DFT results

We ran DFT-LDA on Sc2Sn5Ge (space group Amm2) (remark: doubtful: it includes the strain energy of another functional's geometry) and found that its energy of mixing from ScGe3 and ScSn3 in the P63/mmc structure is 21.03 meV/atom.